DFT results

Ir₆WNb (space group P6̄m2, hexagonal), W-site Mn (Mn_W), sublattice concentration 1/6 by r²SCAN -> density of states within about 0.4 eV of the Fermi level 0.444 states/eV per atom, spin polarisation near the Fermi level 10.84 %, net spin moment of the cell 4.252 μB, largest spin moment on one atom 3.955 μB
Al₂Mn (space group Fddd, orthorhombic) by GGA-PBEsol -> density of states within about 0.4 eV of the Fermi level 0.595 states/eV per atom, spin polarisation near the Fermi level -58.35 %, largest spin moment on one atom 1.161 μB
HgCd₂Mg₂Te₅ (space group C2, monoclinic), neutral Te vacancy (V_Te) (next to 2 Cd and 2 Mg), 30-atom host supercell, chemical potentials taken from the elemental phases by MACE-MPA-0 (machine-learned potential) -> formation energy 2.82 eV
In₄PAs₂Sb (space group I4̄2m, tetragonal) by r2SCAN+D3(BJ) -> calculated band gap 0.28 eV
Al₃Pt₂ (space group P3̄m1, trigonal), Pt-site Mg (Mg_Pt), sublattice concentration 1/18 by HSE (remark: doubtful: it includes the strain energy of another functional's geometry) -> substitution energy 3.32 eV
TaV2SnS8 (space group P2/m) by rev-vdW-DF2 -> reflectance at 589 nm 36.31 %, refractive index at 589 nm 2.711, extinction coefficient at 589 nm 1.804, refractive index at 193 nm 1.802, extinction coefficient at 193 nm 1.895
Au₃Ni (space group C2/m, monoclinic) by HSE12s -> density of states within about 0.4 eV of the Fermi level 0.321 states/eV per atom
Ga₂MgAg₂Y₂ (space group C2/m, monoclinic) by GGA-PBEsol -> formation energy -0.44 eV/atom
CrW₃V₄ (space group P4/mmm, tetragonal) by GGA-PBEsol -> calculated band gap 0.00 eV
Sn₂CoMg₆ (space group P6̄2m, hexagonal), Mg-site Cu (Cu_Mg) (13-fold site), sublattice concentration 1/18 by HSE (remark: doubtful: it includes the strain energy of another functional's geometry) -> substitution energy 0.62 eV
hafnium digermanide (HfGe₂), (100)-oriented slab, approx. thickness 8 Å, Sn instead of the outermost Ge by GGA-PBEsol -> mean distance to the nearest neighbour 2.711 Å, height between the outermost atoms 6.880 Å, distance from a replaced site to the nearest atom of the rest of the film 3.062 Å
AlIn₂Mg₉ (space group P4/mmm, tetragonal) by TM -> density of states within about 0.4 eV of the Fermi level 0.407 states/eV per atom
HgZn5SeTe5 (space group Cm), neutral Se interstitial, 36-atom cell by GW (G0W0@r2SCAN) -> calculated widest gap near the Fermi level 1.806 eV, calculated gap between filled and empty levels 1.806 eV
Ta₃Ge₂ (space group P4/mbm, tetragonal), neutral Ge vacancy (V_Ge), 30-atom host supercell by HSE -> density of states within about 0.4 eV of the Fermi level 0.360 states/eV per atom
Ni₂MgSb (space group Fm3̄m, cubic) by HSE -> calculated band gap 0.00 eV
Ta₂S (space group P4/nmm, tetragonal) by PET-MAD-S 1.6 (machine-learned potential) (remark: doubtful: it includes the strain energy of another functional's geometry) -> formation energy -0.70 eV/atom
AlIn₃N₂As₂ (space group Cm, monoclinic), In-site Ge (Ge_In) (next to 1 N), sublattice concentration 1/12 by PET-OMAD-S (machine-learned potential) -> substitution energy -0.45 eV
NiIrCa (space group C2/m, monoclinic), neutral antisite Ir on the Ni sublattice (Ir_Ni), 36-atom host supercell, chemical potentials taken from the elemental phases by r2SCAN+rVV10 (remark: doubtful: it includes the strain energy of another functional's geometry) -> formation energy -0.55 eV
Ir₅Ti₆ (space group Cmmm, orthorhombic) by OFR2 (remark: doubtful: it includes the strain energy of another functional's geometry) -> formation energy -0.80 eV/atom
AgLi₂NaI₄ (space group Aem2, orthorhombic) by DFT-LDA -> formation energy -1.20 eV/atom
Ca4PtAu, (001) film, about 11 Å thick (on the ordered crystal's own axes), with Sr for the outermost Ca by GGA-PBEsol -> density of states within about 0.2 eV of the Fermi level 0.645 states/eV per atom
InGa2P2Sb (space group Imm2), (010) surface, 10.3 Å film by GGA-PBEsol (remark: doubtful: the gap is so narrow that the bands may be crossed or inverted) -> calculated band gap 0.06 eV
Ni₂PtRh₃Co₂ (space group Cm, monoclinic) by HSE (remark: doubtful: it includes the strain energy of another functional's geometry) -> energy of mixing from Co5PtNi2 and Rh5PtNi2 in the Cm structure -81.85 meV/atom
PdCoSb₂ (space group P3̄m1, trigonal), (101̄0)-oriented surface, thickness t = 13.7 Å by r²SCAN -> mean distance to the nearest neighbour 2.557 Å, distance between the film's outermost nuclei 12.40 Å, shortest distance between two atoms 2.469 Å